Computed values

Compound, Symmetry, System, Method, Remark, Result
elemental silicon (Si), -, "pair made of a substitutional zinc impurity and a substitutional arsenic impurity, charge -1, atom: As with 3 Si at 2.39 Å and 1 Zn at 2.46 Å, part of the defect", r²SCAN ΔSCF, such values missed their lab check; one k-point can split like atoms by about 0.3 eV, core-level As 3d binding-energy shift (relative to As on Si's site at charge +1) -1.19 eV; initial-state part of the As 3d shift (relative to As on Si's site at charge +1) -1.23 eV; final-state (screening) part of the As 3d shift (relative to As on Si's site at charge +1) 0.04 eV
nickel(IV) oxide (NiO2), R-3m, -, rev-vdW-DF2, -, "highest phonon frequency, without LO-TO splitting 641 cm-1; zero-point energy 0.083 eV/atom; vibrational entropy at 298 K per mole of formula units 39.7 J/(mol K)"
polar o-HfO2 with 6.25% of the cations replaced by Sn, -, "(111) film, equibiaxial strain +2%, one SQS realization, cell contents Hf30Sn2O64", r²SCAN+rVV10, not checked against measurements, lattice constant a 5.296 Å; lattice constant b 5.053 Å; lattice constant c 5.076 Å
SrRuO3/t-KNbO3 (P4mm)/SrRuO3 (001) junction with SrO-terminated electrodes at zero bias (short circuit), -, "17 cation planes thick, ending in NbO2, cubic perovskite SrRuO3 strained to fit the film, abrupt single-domain model, planes counted from the interface that the polarization points away from", r²SCAN+rVV10, not checked against measurements, out-of-plane polar cation-anion offset in cation plane 1 0.12 Å; out-of-plane polar cation-anion offset in cation plane 2 0.09 Å; out-of-plane polar cation-anion offset in cation plane 3 0.11 Å; out-of-plane polar cation-anion offset in cation plane 4 0.07 Å; out-of-plane polar cation-anion offset in cation plane 5 0.12 Å; out-of-plane polar cation-anion offset in cation plane 6 0.07 Å
amorphous InGaZnO4 of low density (5.24 g/cm³), -, "O atom (bonded to 1 In, 1 Ga and 1 Zn at 1.85 to 2.11 Å), defect-free, quenched sample 2", r²SCAN with semicore states, such values missed their lab check; a learned potential made the glass, quadrupole coupling C_Q of ¹⁷O 6.47 MHz
(110) 180° DW in the tetragonal phase of PbTiO3, -, with a and b clamped to SrTiO3, DFT (r2SCAN), the same calculation in r2SCAN+rVV10 missed its lab check, wall width 2ξ of a tanh profile 2.5 Å
aluminium arsenide (AlAs), -, "silicon at an interstitial site, at the chemical-potential limit giving the lowest formation energy, Δμ(Si) = 0 eV (elemental reference)", r²SCAN with HSE06 band edges, a lower state may be missing; an unsure finite-size correction; the guest may have taken a host atom's site; not checked against measurements, formation energy with Fermi level at valence band top (charge +4) 1.60 eV
"α-quartz SiO2(0001) with 9.7 geminal silanols per nm², following Cl-for-OH substitution at 6.3 per nm²", -, "reaction OH(surface) + HCl(g) → Cl(surface) + H2O(g), surface area of 1.44 nm² per cell", RPBE//r²SCAN+rVV10, not checked against measurements, mean reaction energy (from zero up to this coverage) 0.42 eV; mean reaction energy (from 3.5 per nm² up to this coverage) 0.34 eV
gaseous Au(PF3), -, name: (trifluorophosphine)gold, PBE0-D3(BJ)//ωB97X-D3(BJ), not checked against measurements, vertical ionization energy 7.49 eV; adiabatic ionization energy 7.25 eV; vertical electron affinity 0.99 eV; adiabatic electron affinity 2.04 eV; anion vertical detachment energy 2.66 eV
amorphous Ga2O3, -, "O atom (neighbours Ga at 1.83 Å (which has 4 O), Ga at 1.84 Å (3 O), Ga at 1.92 Å (5 O); 2.9 Å from the defect) at an O vacancy (charge +1; the missing O was bonded to 3 Ga; nearest metals Ga at 1.7 Å, Ga at 2.1 Å, Ga at 2.4 Å, Ga at 3.2 Å and Ga at 3.4 Å)", LAK on r²SCAN geometries, a learned potential made the glass; this form is never the stable one in HSE06, net s spin on the atom (in its PAW sphere) 0.009 electrons; net p spin on the atom (in its PAW sphere) 0.045 electrons
dissociation of an isolated WCl3Br molecule into WCl3 and Br⁻ upon capture of a free electron, -, -, ωB97M-V//ωB97X-D3(BJ), not checked against measurements, thermochemical threshold energy at 0 K -0.13 eV
reaction Ir(cod)(Cp)* + H* → Ir(cod)* + CpH* on Ir(211), -, "cod: 1,5-cyclooctadiene", rev-vdW-DF2, "this method missed its lab check; the path may rise further; only an estimate, as no saddle converged", activation barrier from the separately adsorbed reactants 1.10 eV
ordered Hf0.5Zr0.5O2, Pc, "palladium diffusing interstitially, an ordered alloy, path: the lowest for long-range travel along one line, charge 0", DFT (PBEsol), a rival form or path lies close; not checked against measurements, migration volume (positive if pressure raises the barrier) 3.6 Å³; slope of the migration barrier with tensile biaxial strain in the (001) plane -149 meV/%; slope of the migration barrier with tensile strain under uniaxial stress along [100] -68 meV/%
the gas-phase ligand exchange MoO2Br2 + SiCl4 → MoO2BrCl + SiBrCl3, -, -, CCSD(T)//ωB97X-D3(BJ), "not checked against measurements; its basis overbinds saddles with such heavy atoms, so the barrier is probably too low", "activation enthalpy at 298 K (from separated reactants, singlet path) 126.6 kJ/mol"
bilayer of MoSSe (S-Mo-Se from the bottom) midway between AbA BaB and AbA CbC stacking, -, "stacking sequence read from the bottom up, capital letters denote anions", rev-vdW-DF2, not checked against measurements, electrostatic potential step (vacuum above minus below) 1383.6 mV
zinc monoxide (ZnO), -, "nitrogen substitutional on oxygen, charge +1, spin 1, about C1 symmetry, nucleus: N with 4 Zn at 2.01 to 2.25 Å, part of the defect and with the most spin", PBEsol on HSE06 geometries, this charge is never the stable one, isotropic ¹⁴N hyperfine coupling a 12.8 MHz; axial ¹⁴N hyperfine coupling b (A∥ = a + 2b) -11.8 MHz; quadrupole coupling eQVzz/h of ¹⁴N -4.06 MHz; net spin on the atom (in its Voronoi cell) 1.023 electrons
gaseous Ga(iPr), -, name: isopropylgallium, binary-encounter-Bethe (BEB) theory on Hartree-Fock orbitals with an ωB97M-V threshold, not checked against measurements, peak total electron-impact ionization cross section 12.0 Å²; electron energy at the peak of the ionization cross section 69 eV
"dissociative attachment of a free electron to SiHClBr (gas phase, products SiHBr⁻ and Cl)", -, -, PBE0-D3(BJ)//ωB97X-D3(BJ), not checked against measurements, thermochemical threshold energy at 0 K 2.08 eV
a-Al2O3 with OH coverage of 7.2 nm⁻², -, "surface O atom (bonded to H and 2 Al; donating an H bond to O; 2.5 Å below the adsorbate-free surface's top heavy atom) beside intact adsorbed TiF4, adsorbed at a surface density of 0.90 × 10¹⁴ per cm²", r²SCAN ΔSCF on r²SCAN+rVV10 geometries, "its lab check passed, but had no case like this; one small patch, and a learned potential made the glass; the surface is metastable, as it has a lower form; partly dissociated, with a bond stretched by over 18%; a bond of the surface opens", "core-level O 1s binding energy (from the vacuum level of the adsorbate-free surface, calibrated to one measured line) 538.13 eV; core-level O 1s binding-energy shift (relative to the substrate's own line) 2.10 eV; initial-state part of the O 1s shift (relative to the substrate's own line) 1.43 eV; final-state (screening) part of the O 1s shift (relative to the substrate's own line) 0.67 eV"
Ruddlesden–Popper Ba3Sn2O7, -, -, r²SCAN+rVV10, this method missed its lab check, computed band gap 2.66 eV
Ge(110) surface with all other sites capped by H, -, "band of the rock of GeH3 bonded to Ge (2 modes per cell) at the reacting site after the step GeH4(g) → GeH3* + H* (at two bonded surface atoms (bare Ge and bare Ge)), in-plane cell area of 1.4 nm²", r²SCAN+rVV10, the product may have lower forms, harmonic wavenumber (intensity-weighted mean) 455 cm-1; harmonic wavenumber with D in place of H 334 cm-1
beta-trisilicon tetranitride, P63/m, oxygen at an interstitial site, DFT (r2SCAN), the spin is unsure; a lower state may be missing, "unpaired electrons (charge +1) 1; unpaired electrons (charge 0) 0.0; unpaired electrons (charge -1) 1; unpaired electrons (charge -2) 0.0; local moment on the O atom (charge +1, in its PAW sphere) 0.16 μB; local moment on the O atom (charge -1, in its PAW sphere) 0.62 μB"
4H-carborundum, P63mc, chromium at an interstitial site, G0W0 from r²SCAN + r²SCAN relaxation energies, a lower state may be missing; less sure for a partly filled d or f shell; the host's gap may be too narrow; not converged with the cell's size; not checked against measurements, transition level above valence band (+1/0) 2.45 eV
lutetium monosilicide (LuSi), Cmcm, V_Lu–V_Si complex, RPBE + transition-state theory with r²SCAN vibrations, the same calculation in r2SCAN missed its lab check on diffusion in compounds, log10 of the defect's own diffusion coefficient in cm²/s at 300 °C (along c) -12.4